formula	case	method	remark	result
asymmetric 44.4° grain boundary (1 -11 5)/(-1 -1 1) (Σ21) in fluorite NiSi2	-	r²SCAN	-	largest interstitial site radius, center to nearest nucleus 2.63 angstrom
asymmetric 83° (-7 -3 2)/(1 -3 2) GB in θ-phase CuAl2	-	r²SCAN	-	largest interstitial site radius, center to nearest nucleus 2.18 angstrom
Σ49 (9-14)[11-2] symmetric tilt grain boundary in fcc Rh	-	r²SCAN	-	distance from the centre of the largest interstitial void to the nearest atomic nucleus 2.24 angstrom
(1 1 -2 12) symmetric tilt boundary about the [1-100] axis in hexagonal close-packed Ru	-	r²SCAN	-	distance from the centre of the largest interstitial void to the nearest atomic nucleus 2.17 angstrom
Σ79 (11 1 6)[11-2] symmetric tilt grain boundary in bcc Ta	-	r²SCAN	-	distance from the centre of the largest interstitial void to the nearest atomic nucleus 2.13 angstrom
Σ99 (557)[1-10] symmetric tilt grain boundary in rock-salt MgO	-	r²SCAN	-	distance from the centre of the largest interstitial void to the nearest atomic nucleus 2.04 angstrom
the Σ25 (534)[11-2] symmetric tilt grain boundary in bcc Mo	-	r²SCAN	-	distance from the centre of the largest interstitial void to the nearest atomic nucleus 2.09 angstrom
asymmetric 46.8° grain boundary (1 -12 8)/(14 -3 2) (Σ19) in fcc Ir	-	r²SCAN	-	largest interstitial site radius, center to nearest nucleus 2.30 angstrom
the asymmetric 45.0° tilt grain boundary about [110], (-2 2 7)/(-5 5 3) in fcc Cu	-	r²SCAN	a lower structure may exist; may depend on the cell's size	largest interstitial site radius, center to nearest nucleus 2.06 angstrom
BCC Nb asymmetric tilt GB (Σ3, GB planes (22-1)/(001), tilt axis [1-10])	-	r²SCAN	-	distance from the centre of the largest interstitial void to the nearest atomic nucleus 2.04 angstrom
Σ31 (651)[-111] symmetric tilt grain boundary in rock-salt TiN	-	r²SCAN	-	distance from the centre of the largest interstitial void to the nearest atomic nucleus 2.08 angstrom
Σ9 (221)[1-10] symmetric tilt grain boundary in CsCl-type IrAl	-	r²SCAN	-	distance from the centre of the largest interstitial void to the nearest atomic nucleus 1.95 angstrom
Σ53 (6-41)[11-2] symmetric tilt grain boundary in CsCl-type RhAl	-	r²SCAN	-	distance from the centre of the largest interstitial void to the nearest atomic nucleus 2.25 angstrom
Σ3 (110) twist grain boundary in diamond-cubic C	-	r²SCAN	-	distance from the centre of the largest interstitial void to the nearest atomic nucleus 1.76 angstrom
asymmetric 60° grain boundary (0 -1 3)/(3 -2 3) in D023 Al3Zr	-	r²SCAN	-	largest interstitial site radius, center to nearest nucleus 2.37 angstrom
Σ29 (520)[001] symmetric tilt grain boundary in CsCl-type NiAl	-	r²SCAN	-	distance from the centre of the largest interstitial void to the nearest atomic nucleus 2.11 angstrom
Σ = 3 (55-7)/(-1-13) asymmetrical tilt boundary about [1-10] in germanium with the diamond cubic structure	-	r²SCAN	a lower structure may exist; may depend on the cell's size	distance from the centre of the largest interstitial void to the nearest atomic nucleus 3.06 angstrom
asymmetric 35.4° grain boundary (1 -4 1)/(-11 -4 5) (Σ27) in L12 Al3Sc	-	r²SCAN	-	largest interstitial site radius, center to nearest nucleus 2.42 angstrom
the asymmetric 61.9° grain boundary (1 -5 5)/(-7 -1 1) (Σ17) in CsCl-type RuAl	-	r²SCAN	a lower structure may exist	largest interstitial site radius, center to nearest nucleus 2.12 angstrom
asymmetric (1 -1 3)/(-2 -3 4) GB with 41° misorientation in MnP-type RhSi	-	r²SCAN	-	largest interstitial site radius, center to nearest nucleus 2.31 angstrom
(31-43) twin boundary of hexagonal close-packed Os	-	r²SCAN	-	distance from the centre of the largest interstitial void to the nearest atomic nucleus 2.19 angstrom
Σ3 (112)[1-10] symmetric tilt grain boundary in rock-salt ZrN	-	r²SCAN	-	distance from the centre of the largest interstitial void to the nearest atomic nucleus 2.07 angstrom
Σ83 (735)[11-2] symmetric tilt grain boundary in rock-salt TaC	-	r²SCAN	-	distance from the centre of the largest interstitial void to the nearest atomic nucleus 2.09 angstrom
asymmetric (-1 -5 7)/(1 -7 5) interface between two C54 TiSi2 grains misoriented by 30°	with a the shortest axis and c the longest	r²SCAN	-	largest interstitial site radius, center to nearest nucleus 2.18 angstrom
fcc Al grain boundary (Σ11, asymmetric tilt, planes (441)/(-2-25), rotation axis [1-10])	-	r²SCAN	a lower structure may exist	distance from the centre of the largest interstitial void to the nearest atomic nucleus 2.24 angstrom
(30-31) twin boundary in TaN with the WC structure	-	r²SCAN	-	distance from the centre of the largest interstitial void to the nearest atomic nucleus 2.17 angstrom
(201) twin boundary in NiSi with the MnP structure	-	r²SCAN	-	distance from the centre of the largest interstitial void to the nearest atomic nucleus 2.16 angstrom
(11-21)[1-100] symmetric tilt grain boundary in AlB2-type TiB2	-	r²SCAN	-	distance from the centre of the largest interstitial void to the nearest atomic nucleus 1.83 angstrom
the Σ55 (756)[11-2] symmetric tilt grain boundary in bcc W	-	r²SCAN	-	distance from the centre of the largest interstitial void to the nearest atomic nucleus 2.25 angstrom
asymmetric 48.9° grain boundary (1 -4 0)/(-10 -2 7) (Σ51) in CsCl-type ScAl	-	r²SCAN	a lower structure may exist; may depend on the cell's size	largest interstitial site radius, center to nearest nucleus 2.47 angstrom
asymmetric 46.8° grain boundary (1 -12 8)/(14 -3 2) (Σ19) in fluorite CoSi2	-	r²SCAN	a lower structure may exist; may depend on the cell's size	largest interstitial site radius, center to nearest nucleus 2.36 angstrom
Σ35 (513)[11-2] symmetric tilt grain boundary in fcc Au	-	r²SCAN	-	distance from the centre of the largest interstitial void to the nearest atomic nucleus 2.27 angstrom